With r2SCAN, we obtain for CaIrO3F (Pca21) a largest atomic moment of 0.57 μB, a magnetisation of 0.00 T and a lead of parallel spins over the best other order of -89 meV per magnetic atom.